## the gas-phase silylation Ru(acac)2(CO)2 + SiH2Cl2 → Ru(SiHCl2)(acac)(CO)2 + Hacac, Hacac: acetylacetone (enol), acac: acetylacetonate
PW6B95-D3(BJ)//ωB97X-D3(BJ) results
remark: not checked against measurements; part of the path wasn't followed, so the barrier may be higher
activation enthalpy at 298 K relative to the separated reactants on the singlet surface: 82.9 kJ/mol

## Pt(CH₃)₂(CO)₂ + CH₃CH₂OH → Pt(CH₃CH₂O)(CH₃)(CO)₂ + CH₄ (gas-phase protonolysis)
r2SCAN-D4//ωB97X-D3(BJ) results
remark: the same calculation in ωB97M-V missed its lab check on activation energies
activation enthalpy at 298 K relative to the separated reactants on the singlet surface: 132.1 kJ/mol

## homogeneous gas reaction in which SiHCl(CH₃)₂ and Al(CH₃)₃ swap ligands to yield SiH(CH₃)₃ and Al(CH₃)₂Cl
CCSD(T)//ωB97X-D3(BJ) results
remark: not checked against measurements
activation enthalpy at 298 K relative to the separated reactants on the singlet surface: 84.9 kJ/mol

## the gas-phase ligand exchange Al(CH3)2Cl + SiF4 → Al(CH3)ClF + SiF3CH3
r2SCAN-D4//ωB97X-D3(BJ) results
remark: not checked against measurements
activation enthalpy at 298 K relative to the separated reactants on the singlet surface: 29.1 kJ/mol